First-principles data

Calculations on SrCaO2 [I41/amd] (+3% uniaxial strain along [110]) with HSE06+BSE yield a 589 nm refractive index with excitonic contributions included of 1.995.